* orthorhombic Co$_2$MnCrZr$_2$ (space group Cmcm, #63), biaxially strained by +1.5% in the (100) plane: SevenNet-l3i5 (machine-learned potential) volume 15 Å³ per atom
* rhombohedral MoCdF$_6$ (space group R-3, #148), +1.6% equibiaxial strain in (0001), other strain components zero: PET-OMat-S (machine-learned potential) (remark: doubtful: it relaxed to a cell whose proportions differ from the given one's by over 8%) energy relative to the unstrained cell 0.623 meV/atom, mean in-plane stress, positive in tension 0.351 GPa
* hexagonal AlIn$_2$BN$_4$ (space group P-6m2, #187): DFT (LDA) (remark: doubtful: it includes the strain energy of another functional's geometry) energy of formation 0.1 eV per atom
* tetragonal Pd$_2$Rh$_2$SbAs (space group P4mm, #99): DFT (PBEsol) (remark: without LO-TO splitting) top optical phonon 272 cm⁻¹
* tetragonal ZnAg$_2$Ba$_2$O$_2$S$_2$ (space group I4/mmm, #139): hybrid DFT (HSE06) calculated band gap 1.8 eV
* BNH5Cl (space group Cmc21): r2SCAN+D3(BJ) calculated smallest direct gap 6.542 eV
* rhombohedral Pt$_3$O$_8$ (space group R-3, #148), biaxially strained by -1% in the (0001) plane: TM calculated band gap 0.0 eV
* monoclinic VMnCl$_4$I$_2$ (space group C2/m, #12): rVV10 density of states within about 0.2 eV of the Fermi level 0.611 states/eV per atom, spin polarisation near the Fermi level 63.37 %, largest spin moment on one atom 3.568 μB
* trigonal MoMgF$_6$ (space group P-31c, #163), +1.6% equibiaxial strain in (0001), other strain components zero: DFT (r2SCAN) largest spin moment on one atom 1.291 μB, energy relative to the unstrained cell 1.349 meV/atom, mean in-plane stress, positive in tension 1.016 GPa
* monoclinic CoCaSr$_2$S$_6$ (space group P2$_1$/c, #14), fixed Sr$_2$CaIrS$_6$ cell: r2SCAN+rVV10 net moment 0.1 μB per atom
* rhombohedral Sn$_3$Pb$_4$Se$_2$Te$_5$ (space group R3m, #160): DFT (PBEsol) lattice constant a 4.439 Å, lattice constant c 76.11 Å, density 7.596 g/cm³, mean distance to the nearest neighbour 3.111 Å
* tetragonal AuRuMn$_2$Sb$_2$ (space group P-4m2, #115), ε = +3% along [110], all other strain components zero: PET-OMat-S (machine-learned potential) energy relative to the unstrained cell 6.692 meV/atom, uniaxial stress, positive in tension 3.400 GPa
* rhombohedral NaInS (space group R-3m, #166): PET-OMat-S (machine-learned potential) lowest optical phonon at the zone centre (negative if imaginary) -124.0 cm⁻¹
* tetragonal AlLu$_4$Mg$_3$ (space group P4/mmm, #123), biaxially strained by -1.2% in the (001) plane: DFT (r2SCAN) density of states within about 0.2 eV of the Fermi level 0.733 states/eV per atom, energy relative to the unstrained cell 1.420 meV/atom, mean in-plane stress, positive in tension -0.639 GPa
* cubic B$_4$As$_3$P (space group P-43m, #215): MACE-MPA-0 (machine-learned potential) bulk modulus 174 GPa
* orthorhombic CuPt$_5$ (space group Cmmm, #65): DFT (LDA) reflectance at 589 nm 74.97 %, refractive index at 589 nm 2.073, extinction coefficient at 589 nm 4.867, refractive index at 193 nm 1.622, extinction coefficient at 193 nm 1.321